Simulation summary

1. AgY2 (P4/mmm), on the lattice of MgY2: DFT-LDA density of states within about 0.2 eV of the Fermi energy 1.056 states/eV per atom
2. trititanium aluminide (I4/mmm): r2SCAN+D3(BJ)-ATM density of states within about 0.2 eV of the Fermi energy 0.943 states/eV per atom, mean Fermi speed 2.288 10⁵ m/s
3. YAu2In (Fm-3m), on the lattice of ZrAu2In: WC density of states within about 0.2 eV of the Fermi energy 0.378 states/eV per atom
4. Mo2Ge3 (I4/mmm): optPBE-vdW density of states within about 0.2 eV of the Fermi energy 0.646 states/eV per atom
5. B19 TiPt: rMS-RPBEl density of states within about 0.2 eV of the Fermi energy 0.869 states/eV per atom, mean Fermi speed 3.623 10⁵ m/s
6. MgRuPtAl (F-43m): HSE06 hybrid DFT density of states within about 0.2 eV of the Fermi energy 0.236 states/eV per atom, mean Fermi speed 10.31 10⁵ m/s
7. GeSi6C (P3m1), on the lattice of SnSi6C: v2-sregTM density of states within about 0.2 eV of the Fermi energy 0.075 states/eV per atom
8. Ag3Si (Cmmm): DFT-LDA density of states within about 0.2 eV of the Fermi energy 0.305 states/eV per atom
9. Mo3Ag (Immm): optB88-vdW density of states within about 0.2 eV of the Fermi energy 0.834 states/eV per atom, mean Fermi speed 3.976 10⁵ m/s
10. Ti2Nb3 (R-3m), on the lattice of Ti2W3: DFT (PBEsol) density of states within about 0.2 eV of the Fermi energy 1.499 states/eV per atom, directionally averaged bare plasma frequency 5.569 eV, intraband plasma energy for polarisation parallel to the basal plane 5.797 eV, c-axis Drude plasma frequency 5.083 eV, orientation-averaged ρλ product 6.614 10⁻¹⁶ Ω m², (ρλ)_ab 6.016 10⁻¹⁶ Ω m²
11. Ti3Pt (P6_3/mmc): optB88-vdW density of states within about 0.2 eV of the Fermi energy 1.337 states/eV per atom
12. Ca2IrRhN2 (Pmmm), on the lattice of Sr2IrRhN2: rMS-RPBEl density of states within about 0.2 eV of the Fermi energy 0.351 states/eV per atom
13. LaSn2Ge2 (P-3m1): r2SCAN+SOC density of states within about 0.2 eV of the Fermi energy 0.546 states/eV per atom
14. InGeGaTe3 (I4mm), +2% biaxial strain in the (100) plane, other dimensions held: HSE06 hybrid DFT (remark: doubtful: the average over energy may be far from the value at the Fermi level itself, and can even change the other way) density of states within about 0.2 eV of the Fermi energy 0.335 states/eV per atom
15. dinickel silicide (Pmmn), on the lattice of Ni2Ge: DFT-LDA density of states within about 0.2 eV of the Fermi energy 0.392 states/eV per atom
16. Si5C (I-4m2), +1.5% biaxial strain in the (001) plane: DFT (PBEsol) density of states within about 0.2 eV of the Fermi energy 0.056 states/eV per atom, E_strained − E_unstrained 4.405 meV atom⁻¹, half-trace of the in-plane stress tensor (compression negative) 2.882 GPa
17. strontium disilicide (P6_3mc), on the lattice of BaSi2: DFT (PBEsol) density of states within about 0.2 eV of the Fermi energy 0.163 states/eV per atom, orientation-averaged ρλ product 66.20 10⁻¹⁶ Ω m², (ρλ)_ab 64.61 10⁻¹⁶ Ω m²
18. BaAgZn2 (Fm-3m), on the lattice of BaMgZn2: MN15-L density of states within about 0.2 eV of the Fermi energy 0.921 states/eV per atom, mean Fermi speed 4.034 10⁵ m/s
19. Cd4SnSSe4 (R3m): DFT (PBEsol) density of states within about 0.2 eV of the Fermi energy 0.118 states/eV per atom
20. delta-Al3Ni2, -3% uniaxial strain along [11-20]: optB88-vdW density of states within about 0.2 eV of the Fermi energy 0.260 states/eV per atom
21. GaSb3As4 (P-3m1): HSE06 hybrid DFT density of states within about 0.2 eV of the Fermi energy 0.322 states/eV per atom
22. PtCu2Al (F-43m): DFT (PBEsol) density of states within about 0.2 eV of the Fermi energy 0.318 states/eV per atom, mean Fermi speed 10.09 10⁵ m/s, stiffness matrix element C11 174.7 GPa, stiffness matrix element C12 186.8 GPa, stiffness matrix element C44 97.14 GPa
23. Cu2InFeSe4 (I-42m): r2SCAN meta-GGA density of states within about 0.2 eV of the Fermi energy 0.287 states/eV per atom, spin polarisation of the electronic states near the Fermi level -5.99 %, maximum atom-resolved spin moment 3.600 Bohr magnetons
24. V2Zn5Pt (C222): WC density of states within about 0.2 eV of the Fermi energy 0.756 states/eV per atom, spin polarisation of the electronic states near the Fermi level 50.15 %, maximum atom-resolved spin moment 1.719 Bohr magnetons